Cd2Ga3P3Se2 (Imm2, No. 44) | r2SCAN+rVV10 | ρ: 4.96 g cm⁻³ | decomposition energy (negative if stable): 51 meV/atom | E_coh: 3.33 eV per atom
Ti2Ru2Si (P-3m1) | r2SCAN | ρ: 7.78 g cm⁻³ | decomposition energy (negative if stable): 52 meV/atom | E_coh: 6.17 eV per atom | DOS at EF: 0.13 per eV per atom
Zn5CN2 (I-4m2, No. 119) | r2SCAN+rVV10 | ρ: 6.43 g cm⁻³ | decomposition energy (negative if stable): 334 meV/atom | E_coh: 2.96 eV per atom | DOS at EF: 0.00 per eV per atom
LaMnFeGaGe (Imm2) | r2SCAN | ρ: 6.79 g cm⁻³ | decomposition energy (negative if stable): 119 meV/atom | E_coh: 4.16 eV per atom | DOS at EF: 0.41 per eV per atom
KFeS2 (potassium dithioferrate) (C2/c, No. 15) | r2SCAN | ρ: 2.64 g cm⁻³ | E_coh: 3.90 eV per atom; vs expt.: density = 2.563 g/cm³
Zr3C (P3m1, No. 156) | r2SCAN | ρ: 6.23 g cm⁻³ | decomposition energy (negative if stable): 15 meV/atom | E_coh: 6.71 eV per atom | DOS at EF: 0.40 per eV per atom
LiSc2TaN4 (Pbca, No. 61) | r2SCAN | ρ: 6.23 g cm⁻³ | E_coh: 6.29 eV per atom
ordered CaSn0.5Si0.5Te3 (Pnma, No. 62) | r2SCAN | ρ: 4.31 g cm⁻³ | decomposition energy (negative if stable): 149 meV/atom | E_coh: 3.29 eV per atom